Computed values

## Cd4Te3Se (No. 38)
r2SCAN meta-GGA results
calculated direct gap Eg,dir: 1.000 eV

## Rb2SiH6 (No. 225), on the lattice of Cs2SiH6
B3LYP results
calculated direct gap Eg,dir: 3.800 eV

## CrHf2N (No. 71)
HSE06 hybrid DFT results
remark: doubtful: it relaxed to a cell whose proportions differ from the given one's by over 8%
total magnetic moment per atom: 0.60 μB/atom

## SrPb2BaO4 (No. 123)
HSE03 results
remark: doubtful: the cell and its end members may not have kept one structure
enthalpy of mixing ΔH_mix from the Pm-3m end members Ba3SrO4 and Pb3SrO4: -13.32 meV per atom

## Na2GeN2 (I4/mmm), -1.5% biaxial strain in the (100) plane
SOGGA results
V/N: 15.7 Å^3/atom

## AlSiP (R3m)
DFT-LDA results
remark: doubtful: it includes the strain energy of another functional's geometry
E_form: -0.35 eV/atom

## Na3SeO4F (No. 215)
DFT (PBEsol) results
electron effective mass: 0.57 mₑ

## Mg2SrPAs (No. 156)
r2SCAN meta-GGA results
remark: without LO-TO splitting
top zone-centre optical mode: 302 cm-1